First-principles data

Task: estimate the r2SCAN result for Al2SbAs(110) surface [P-4m2, No. 115].
Answer: surface formation energy 0.92 J/m^2

Q: What does r2SCAN give for the (021) surface of CaAgPO4 [Cmcm]?
A: The surface formation energy is 0.79 J/m^2.

Task: estimate the Meep, on r2SCAN result for ScTiO [P4/nmm, No. 129] (gap: HSE06).
Answer: best focus (BF) difference between two pitches on the photomask 8.1 nm and dense-line contrast of the mask 97.4 %

Task: estimate the r2SCAN result for CuCoBr4 [I-4].
Answer: largest atom-resolved magnetic moment 2.57 Bohr magnetons, magnetization 0.26 T and lowest energy among non-FM spin configurations, referenced to FM 5 meV per magnetic atom

Task: estimate the a photodiode's simulation (drift-diffusion, with HSE06's gap and AMSET on r2SCAN's bands) result for CdSiN2 [Pna2_1, No. 33].
Answer: bandwidth-efficiency product 0.00 GHz and QE (λ = 470 nm) 0.00 %

Q: What does Meep, on r2SCAN give for CaMg3Bi3 [R3c]?
A: The wire-grid polarizer extinction ratio at 248 nm is 22.5 dB and the TM transmittance of the wire-grid polarizer at 248 nm is 49 %.

Q: What does r2SCAN give for CaCu3Ge2 [C2/m, No. 12]?
A: The net magnetization is 0.00 Bohr magnetons per atom.

Q: What does r2SCAN give for Sc3PtCu2 [P-3m1, No. 164]?
A: The mass per unit volume is 7.36 g/cm3, the cohesive energy is 4.92 eV/atom and the electronic density of states at the Fermi level N(EF) is 0.543 per eV per atom.

Task: estimate the r2SCANh result for RaCa3Ti4O12 [P4/mmm, No. 123].
Answer: high-frequency dielectric constant 5.29, lowest zone-center optical phonon frequency -166 cm^-1 and highest Γ-point phonon frequency including LO–TO splitting 880 cm^-1

Q: What does HSE06 give for Cu2ZnSiTe3S [Cm, No. 8]?
A: The calculated VBM–CBM gap is 1.11 eV.

Q: What does a model fitted to full electron-phonon transport (PBEsol, on bands fitted to HSE06's) give for chalcopyrite-type NaPN2?
A: The maximum p-type power factor (direction-averaged, from a model fitted to full matrix elements) is 17 μW/(cm K²).

Task: estimate the r2SCAN+rVV10 result for Cu2MgSnTe4(213) surface [I-4, No. 82] (remark: may be polar).
Answer: surface formation energy 0.53 J/m^2

Q: What does r2SCAN give for Mg2Zr5O12 [P-1]?
A: The net magnetization is 0.00 Bohr magnetons per atom.

Task: estimate the r2SCAN result for SbCl2F [P2_1/c, No. 14].
Answer: E_f -1.51 eV/atom

Q: What does Boltzmann equation in r2SCAN+U give for NiSnF4 [P-1, No. 2]?
A: The wave-like tunneling fraction of the lattice thermal conductivity at room temperature from the Boltzmann transport equation with r2SCAN+U is 35.50 % and the mean relative phonon linewidth at room temperature (BTE, r2SCAN+U) is 7.13 %.

Task: estimate the r2SCAN+rVV10 result for AgCuZnSiTe4 [I-4].
Answer: E_f -0.21 eV/atom

Q: What does HSE06 give for RbZnAuS2 [Cmme, No. 67]?
A: The calculated minimum direct energy gap is 2.77 eV.

Task: estimate the Boltzmann equation in r2SCAN result for AgAsO3 [R-3, No. 148].
Answer: r2SCAN BTE coherent share of κ_lat at room temperature 9.53 %, ratio of the largest to the smallest principal lattice thermal conductivity at room temperature calculated with r2SCAN 4.05, r2SCAN phonon thermal conductivity κph in the direction of poorest heat conduction at room temperature 1.13 W m⁻¹ K⁻¹, mean relative phonon linewidth at room temperature (r2SCAN) 3.4 % and direction-averaged lattice contribution to the thermal conductivity at room temperature from Boltzmann transport theory at the r2SCAN level 3.44 W m⁻¹ K⁻¹

Task: estimate the Eliashberg theory (on r2SCAN's linear response, with PBEsol's spin-orbit correction) result for La5GeTe4 [I4/m, No. 87].
Answer: Sommerfeld coefficient γ (r2SCAN, SOC-corrected where applicable) 15.85 mJ/(mol K²), anisotropic Eliashberg Tc (r2SCAN, with any spin-orbit correction) 0.0 K, λe-ph 0.30, superconducting Tc within the isotropic approximation to Eliashberg theory 0.0 K, λ⟨ω²⟩ (r2SCAN, with any SOC correction) 47 meV² and logarithmic average phonon frequency ω_log in r2SCAN, including any spin-orbit correction 11.3 meV

Task: estimate the r2SCAN result for Gd3Ni6Al2 [Im-3m, No. 229].
Answer: largest atom-resolved magnetic moment 7.10 Bohr magnetons, magnetization 1.48 T, unsigned degree of spin polarisation at EF 32 % and lowest energy among non-FM spin configurations, referenced to FM 9 meV per magnetic atom

Task: estimate the G0W0 from r2SCAN result for Ga2SnBi2 [I4/mmm, No. 139].
Answer: G0W0 electron lifetime at 2 eV 9.7 fs, λ_IMFP of electrons at an energy of 2 eV (G0W0) 9.6 nm, λ_IMFP of electrons at an energy of 5 eV (G0W0) 1.7 nm, G0W0 hole lifetime at 2 eV 6.8 fs and hole IMFP at 2 eV (G0W0) 6.7 nm

Task: estimate the r2SCAN result for Zr4CoAl [P4/mcc] (no spin).
Answer: E_f -0.24 eV/atom

Q: What does r2SCAN give for Y6NiSi2S14 [P3, No. 143]?
A: The mass per unit volume is 3.85 g/cm3, the E_compound − E_competing phases is -13 meV atom⁻¹ and the cohesive energy is 5.30 eV/atom.

Task: estimate the derived from Eliashberg theory (on r2SCAN's linear response, with PBEsol's spin-orbit correction) result for β-WB.
Answer: Jd (clean limit) 86.8 MA/cm²

Q: What does HSE06 give for Y6Pt2C [P2_1/c, No. 14]?
A: The net magnetization is 0.00 Bohr magnetons per atom.

Task: estimate the r2SCAN result for GdVB4 [Pbam].
Answer: cell volume per atom 10.2 Å^3/atom

Q: What does derived from AMSET without the carriers' screening of phonons (r2SCAN's bands fitted to HSE06's, with spin-orbit coupling), and from the phonons' Boltzmann equation (r2SCAN+rVV10) give for Mg3HgS4 [P-43m, No. 215]?
A: The n-type zT_max at 900 K with κ_lat extrapolated from 300 K is 0.18.

Task: estimate the r2SCAN result for ZrMoMn [Cmcm, No. 63].
Answer: largest atom-resolved magnetic moment 3.06 Bohr magnetons, magnetization 0.00 T, unsigned degree of spin polarisation at EF 0.00 % and lowest energy among non-FM spin configurations, referenced to FM -46 meV per magnetic atom

Q: What does HSE06 give for ilmenite MgSnO3?
A: The κL along a at room temperature (HSE06, BTE) is 13.22 W m⁻¹ K⁻¹, the HSE06-BTE κl ∥ b at room temperature is 13.22 W m⁻¹ K⁻¹, the lattice part of the thermal conductivity parallel to c at room temperature (Boltzmann transport theory, HSE06 hybrid DFT) is 12.02 W m⁻¹ K⁻¹, the mean free path above which phonons carry half of the heat at room temperature (Boltzmann transport, HSE06) is 85.7 nm, the κL,avg (300 K, isotopically pure, BTE, HSE06) is 13.11 W m⁻¹ K⁻¹ and the Γ_4ph/Γ_total of heat-carrying phonons (HSE06, 300 K) is 3.96 %.
Measurements on MgSnO3 (phase not stated) find a thermal conductivity of 0.0761 W/(cm K) (317.3 K, bulk density 5.18 g/cm3, water absorption 0.26%) and a thermal conductivity of 0.0808 W/(cm K) (321.7 K, bulk density 5.18 g/cm3, water absorption 0.26%).

Task: estimate the r2SCAN result for Y2NiIn8(001) surface [P4/mmm, No. 123] (spin polarization neglected).
Answer: workfunction 4.27 eV

Q: What does r2SCAN+rVV10 give for Sc2Si2O7 [P2_1/c, No. 14]?
A: The bulk modulus K is 163 GPa.

Task: estimate the r2SCAN+U result for AlCrO3 [R-3, No. 148].
Answer: E_f -2.87 eV/atom